Simulation summary

Mg₂NiTa₂O₈ (space group C2/c) (calculated at 300 K) was studied in r2SCAN+U, where its phonon frequency below which 50% of the heat is carried equals 58 1/cm and its phonon frequency below which 90% of the heat is carried equals 248 1/cm. La₄Ti₃O₁₂ (space group R3̄) (calculated at 300 K) was studied in r2SCAN meta-GGA, where its phonon frequency below which 50% of the heat is carried equals 65 1/cm and its phonon frequency below which 90% of the heat is carried equals 285 1/cm. Within r2SCAN+rVV10, BaYAgTe₂Se (space group Cmcm) (calculated at 300 K) is found to have a phonon frequency below which 50% of the heat is carried of 33 1/cm and a phonon frequency below which 90% of the heat is carried of 90 1/cm. SrGa2S4 (space group Fddd) (at 600 K) was studied in r2SCAN meta-GGA, where its phonon frequency below which 50% of the heat is carried equals 34 1/cm and its phonon frequency below which 90% of the heat is carried equals 71 1/cm. Ba₃Ta₂VO₉ (space group P3̄m1) (calculated at 600 K) was studied in r2SCAN+U, where its phonon frequency below which 50% of the heat is carried equals 65 1/cm and its phonon frequency below which 90% of the heat is carried equals 308 1/cm. Within r2SCAN+rVV10, NbOCl₃ (space group P4̄2₁m) (calculated at 300 K) is found to have a phonon frequency below which 50% of the heat is carried of 185 1/cm and a phonon frequency below which 90% of the heat is carried of 819 1/cm. Sm₂SiO₄Se (space group Pbcm) (calculated at 300 K) was studied in r2SCAN meta-GGA, where its phonon frequency below which 50% of the heat is carried equals 53 1/cm and its phonon frequency below which 90% of the heat is carried equals 245 1/cm. Ba₂Mg₂B₂TeO₁₀ (space group Cmce) (calculated at 600 K) was studied in r2SCAN meta-GGA, where its phonon frequency below which 50% of the heat is carried equals 68 1/cm and its phonon frequency below which 90% of the heat is carried equals 315 1/cm. Within r2SCAN+U, Ba₂Cu₂NiF₁₂ (space group P1̄) (calculated at 300 K) is found to have a phonon frequency below which 50% of the heat is carried of 43 1/cm and a phonon frequency below which 90% of the heat is carried of 181 1/cm. Mn₇Pd₉ (space group I4/mmm) (calculated at 300 K) was studied in r2SCAN meta-GGA, where its phonon frequency below which 50% of the heat is carried equals 68 1/cm and its phonon frequency below which 90% of the heat is carried equals 139 1/cm. skutterudite Sn₃Ir₂Se₃ (space group R3̄) (calculated at 600 K) was studied in r2SCAN meta-GGA, where its phonon frequency below which 50% of the heat is carried equals 35 1/cm and its phonon frequency below which 90% of the heat is carried equals 67 1/cm. Within r2SCAN+U, CoPdO₂ delafossite (calculated at 300 K) is found to have a phonon frequency below which 50% of the heat is carried of 119 1/cm and a phonon frequency below which 90% of the heat is carried of 287 1/cm. Within r2SCAN meta-GGA, CuAlF₆ (space group R3̄) (calculated at 600 K) is found to have a phonon frequency below which 50% of the heat is carried of 96 1/cm and a phonon frequency below which 90% of the heat is carried of 277 1/cm. ZnCoO₃ (space group C2/c) (calculated at 300 K) was studied in r2SCAN+U, where its phonon frequency below which 50% of the heat is carried equals 58 1/cm and its phonon frequency below which 90% of the heat is carried equals 124 1/cm. Within r2SCAN+U, Rb₂NaMnO₄ (space group P2₁/m) (calculated at 300 K) is found to have a phonon frequency below which 50% of the heat is carried of 39 1/cm and a phonon frequency below which 90% of the heat is carried of 247 1/cm. Cr₂(PO₄)I (space group P2₁/c) (calculated at 300 K) was studied in r2SCAN+U, where its phonon frequency below which 50% of the heat is carried equals 75 1/cm and its phonon frequency below which 90% of the heat is carried equals 272 1/cm.